luzonite-type In0.25Ga0.75P
functional: LDA
hole effective mass m_h* harmonically averaged over directions: 0.201 m_0
ΔH_mix relative to InP (F-43m) and GaP (F-43m): 21.13 meV/atom

Ga2BP3 [P3m1]
functional: r2SCAN
hole effective mass m_h* harmonically averaged over directions: 0.243 m_0

GeSiO4 [I-4]
functional: PBE
remark: doubtful
hole effective mass m_h* harmonically averaged over directions: 6.085 m_0

Li2AlGaTe4 [I-4]
functional: r2SCAN
hole effective mass m_h* harmonically averaged over directions: 0.416 m_0

T2-MgAl2C2 [P-3m1], (11-20) biaxial strain, ε = -0.8%
functional: PBEsol
hole effective mass m_h* harmonically averaged over directions: 0.611 m_0
G_H: 99.49 GPa
isotropic Young's modulus in the Voigt–Reuss–Hill (VRH) scheme: 243.0 GPa
energy relative to the unstrained structure: 1.494 meV/atom
⟨σ_∥⟩ (tension positive): -2.477 GPa

ZrSiC2 [R3m]
functional: PBEsol+SOC
hole effective mass m_h* harmonically averaged over directions: 0.723 m_0

zinc-blende ZnO, uniaxially strained by +1.2% along [110]
functional: PBE
hole effective mass m_h* harmonically averaged over directions: 0.339 m_0
energy relative to the unstrained structure: 0.565 meV/atom
uniaxial stress (+ tensile, − compressive): 1.322 GPa
observed: unstrained ZnO (wurtzite, P63mc): hole mass = 0.59 m_e (single value)

zinc-blende Si0.5Ge0.5, biaxially strained by +1% in the (001) plane, cell otherwise fixed
functional: LDA
hole effective mass m_h* harmonically averaged over directions: 0.158 m_0
energy relative to the unstrained structure: 2.563 meV/atom
⟨σ_∥⟩ (tension positive): 1.948 GPa

calcite-type lutetium borate
functional: r2SCAN
hole effective mass m_h* harmonically averaged over directions: 1.315 m_0

Cd2ZnSe3 [I-4m2]
functional: mBJ
hole effective mass m_h* harmonically averaged over directions: 0.407 m_0

GaBP2 [P3m1], biaxially strained by +3.6% in the (0001) plane, cell otherwise fixed
functional: LDA
hole effective mass m_h* harmonically averaged over directions: 0.304 m_0
energy relative to the unstrained structure: 31.58 meV/atom
⟨σ_∥⟩ (tension positive): 8.492 GPa

zinc-blende ZnS [F-43m], (001) biaxial strain, ε = +0.8%
functional: PBEsol
hole effective mass m_h* harmonically averaged over directions: 0.352 m_0
G_H: 34.53 GPa
isotropic Young's modulus in the Voigt–Reuss–Hill (VRH) scheme: 90.25 GPa
energy relative to the unstrained structure: 0.427 meV/atom
polycrystalline Poisson's ratio ν (Hill average): 0.307
observed: unstrained ZnS (F-43m): Young's modulus = 74.5 GPa (Cleartran grade); unstrained ZnS (cubic, F-43m): shear modulus = 33 GPa (293 K, polycrystal average from single-crystal data); unstrained ZnS (sphalerite, F-43m): Poisson's ratio = 0.29 (CVD material); unstrained ZnS (zincblende, F-43m): hole mass = 0.59 m_e (300 K)

antifluorite rubidium selenide [Fm-3m]
functional: LDA
remark: doubtful
hole effective mass m_h* harmonically averaged over directions: 2.263 m_0

Cu2ICl [P-4m2]
functional: PBEsol
hole effective mass m_h* harmonically averaged over directions: 0.514 m_0
G_H: 13.45 GPa
isotropic Young's modulus in the Voigt–Reuss–Hill (VRH) scheme: 37.21 GPa
maximum phonon frequency at Γ (simulation cell): 212.3 cm⁻¹
polycrystalline Poisson's ratio ν (Hill average): 0.383
polycrystalline longitudinal elastic wave velocity v_l: 3.627 km/s

Li3Sb [Fm-3m], -1.6% biaxial strain in the (001) plane
functional: r2SCAN
hole effective mass m_h* harmonically averaged over directions: 0.295 m_0
energy relative to the unstrained structure: 1.994 meV/atom
⟨σ_∥⟩ (tension positive): -0.948 GPa

c-boron arsenide
functional: GFN1-xTB (tight binding)
hole effective mass m_h* harmonically averaged over directions: 0.203 m_0

zinc-blende gallium phosphide [F-43m], biaxially strained by +1.6% in the (001) plane, cell otherwise fixed
functional: PBE
hole effective mass m_h* harmonically averaged over directions: 0.176 m_0
energy relative to the unstrained structure: 5.711 meV/atom
⟨σ_∥⟩ (tension positive): 2.638 GPa
observed: unstrained GaP (F-43m): hole mass = 0.67 m_e (300 K)

Rb2PtSi2 [P-3m1]
functional: r2SCAN
remark: doubtful: the gap is so narrow that the bands may be inverted
hole effective mass m_h* harmonically averaged over directions: 0.335 m_0

SrGaSiH [P3m1]
functional: PBE+D3(BJ)
remark: doubtful: the gap is so narrow that the bands may be inverted
hole effective mass m_h* harmonically averaged over directions: 0.544 m_0

rock-salt calcium sulfide, uniaxially strained by +2% along [001]
functional: r²SCAN+rVV10
hole effective mass m_h* harmonically averaged over directions: 0.521 m_0
energy relative to the unstrained structure: 3.723 meV/atom
uniaxial stress (+ tensile, − compressive): 2.450 GPa

InGaP2 [P3m1], on the lattice of InAlP2
functional: PBEsol
hole effective mass m_h* harmonically averaged over directions: 0.186 m_0

wurtzite boron nitride, [11-20]–[0001] shear strain: +0.75%
functional: revPBE
hole effective mass m_h* harmonically averaged over directions: 0.698 m_0
energy relative to the unstrained structure: 0.349 meV/atom
shear stress τ: 2.496 GPa

KNbO2 [P6_3/mmc]
functional: LDA
hole effective mass m_h* harmonically averaged over directions: 0.488 m_0
G_H: 106.3 GPa
isotropic Young's modulus in the Voigt–Reuss–Hill (VRH) scheme: 263.5 GPa
C11: 348.8 GPa
C12: 117.4 GPa

Cd2SSe [P-4m2], -2.4% biaxial strain in the (001) plane
functional: RPBE
hole effective mass m_h* harmonically averaged over directions: 0.248 m_0